First-principles data

- (100) silicon substrate, originally bare with buckled dimers in a p(2×2) pattern, that has taken up 6.8 × 10¹⁴ Br atoms cm⁻², recoil ejection of SiBr from the surface, kick along the outward normal to the group SiBr as a whole, which has 3 Si-Si bonds to the surface and whose Si lies 2.10 Å below the highest atom, 1.18 nm² cell at 0 K, one trajectory after a recoil of 16.57 eV: r2SCAN molecular dynamics potential energy gain after 81.56 fs 8.53 eV, potential energy gain after 95.44 fs 9.16 eV, potential energy gain after 107.73 fs 9.35 eV, potential energy gain after 122.6 fs 9.19 eV
- clean (111) surface of copper, one impact of a neutral 50 eV Ar atom, incident at 30° from the normal, on a line that passes 0.53 Å from Cu at the top and 1.92 Å from Cu at the top, slab at 0 K, depths below the host's highest atom, negative above it: r2SCAN molecular dynamics (remark: one trajectory, not a mean) potential energy gain after 0.8 fs -0.03 eV, potential energy gain after 5 fs -0.02 eV, potential energy gain after 9.2 fs 0.11 eV, potential energy gain after 13.4 fs 0.67 eV, potential energy gain after 17.6 fs 2.59 eV, potential energy gain after 22.1 fs 13.77 eV
- rearranged form of bare monoclinic HfO2(001), then modified (added HCl: 0.9 per nm²), recoil ejection of OH from the surface, kick along the outward normal to the group OH as a whole, which has 2 O-Hf bonds to the surface and whose O lies 0.94 Å below the highest atom, 1.06 nm² cell at 0 K, one trajectory after a recoil of 7.646 eV: r2SCAN molecular dynamics potential energy gain after 5.94 fs 1.27 eV, potential energy gain after 12.77 fs 3.21 eV, potential energy gain after 21.07 fs 4.41 eV, potential energy gain after 30.07 fs 5.18 eV, potential energy gain after 43.57 fs 5.97 eV, potential energy gain after 57.02 fs 6.14 eV